| Crystal | Space group | System | Functional | Work function φ [eV] |
|---|---|---|---|---|
| VIr4Be3 | Pmmn | (001) surface | r2SCAN meta-GGA | 5.23 |